Simulation summary

[WC] hexagonal GaVC2(11-20) (space group P63mc), 6.6 Å film: E_vac − E_CBM = 3.87 eV
[DFT-LDA] rhombohedral GeSb2Se4 (space group R3m), 2D sheet, 1 layer (remark: doubtful): E_vac − E_CBM = 5.72 eV
[hybrid DFT (HSE06)] ordered GeS0.25Te0.5Se0.25, 2D sheet: E_vac − E_CBM = 3.16 eV
[DFT (PBEsol)] trigonal ordered Ga0.5Al0.5As(11-20) (space group P3m1), 16.0 Å film: E_vac − E_CBM = 4.06 eV
[HSE06@PBE] orthorhombic LiBiSeTe(100) (space group Pmn21), 8.9 Å film: E_vac − E_CBM = 4.12 eV
[DFT-LDA] ordered InSe0.5S0.5, point defect S_{Se}^0 in a sheet, 36-atom cell (remark: doubtful): E_vac − E_CBM = 4.67 eV
[HSE06@PBE] 4H-zinc sulphide(10-10), 6.7 Å film: E_vac − E_CBM = 3.50 eV; vs experiment: ZnS (cubic, F-43m): electron affinity = 3.9 eV (298 K)
[DFT (r2SCAN)] trirutile-type lithium hexafluorotitanate(001), 13.6 Å film: E_vac − E_CBM = 3.66 eV
[HSE06@PBE] 1T-tin diselenide (space group P-3m1), 2D sheet, 4 layers: E_vac − E_CBM = 5.15 eV; vs experiment: SnSe2 (P-3m1): electron affinity = 5.18 eV (n-type)
[DFT (PBEsol)] zinc-blende boron phosphide(110) (space group F-43m), 8.0 Å film: E_vac − E_CBM = 5.22 eV
[HSE03] BiSb3O4Br4, 2D sheet (remark: doubtful): E_vac − E_CBM = 4.73 eV
[HSEsol] trigonal ordered CdSe0.5Te0.5(11-20) (space group P3m1), 8.8 Å film: E_vac − E_CBM = 3.76 eV
[DFT-LDA] tetragonal germanium diselenide(110) (space group I-42d), 8.6 Å film: E_vac − E_CBM = 4.67 eV
[DFT-LDA] rhombohedral silver cobalt oxide(11-20) (space group R-3m), 5.7 Å film: E_vac − E_CBM = 4.77 eV
[DFT (PBEsol)] trigonal Sr2CaF6(11-20) (space group P-3m1), 3.9 Å film: E_vac − E_CBM = 0.93 eV
[DFT (r2SCAN)] orthorhombic ordered Cd0.5Zn0.5Te(100) (space group Pmn21), 6.8 Å film: E_vac − E_CBM = 3.31 eV